Ag2HgSiSeS3 in Cm by the Wannier-Mott model (on r2SCAN's masses and permittivity) => exciton binding energy Eb (Wannier–Mott model) 0.032 eV, a_exc (Wannier-Mott) 31.6 Å